Calculated properties

formula & space group & method & crystal binding energy relative to isolated atoms [eV per atom] \\
\hline
potassium peroxide & P-6m2, #187 & AFQMC & 2.905 \\
GeInNaO4 & I-4, #82 & AFQMC & 4.476 \\